Computed values

LAK on r2SCAN geometries predicts that an O atom (bonded to 3 In and 1 Zn at 2.05 to 2.38 Å) in amorphous InGaZnO_x (In/Ga/Zn molar ratio 4/2/3) (defect-free, quenched sample 4) (remark: such values missed their lab check; a learned potential made the glass) has a ¹⁷O QCC (C_Q) of 2.15 MHz. HSE06 on r2SCAN geometries gives an O atom (bonded to 1 In and 3 Zn; 3.25 Å from the defect) at interstitial H (charge +1; as a hydroxyl; nearest metals In at 2.6 Å, In at 2.6 Å, Zn at 2.8 Å, In at 2.8 Å and Zn at 3.0 Å) in low-density a-InGaZnO₄ (ρ = 4.75 g/cm³) (remark: such values missed their lab check; a learned potential made the glass) a ¹⁷O QCC (C_Q) of 1.86 MHz.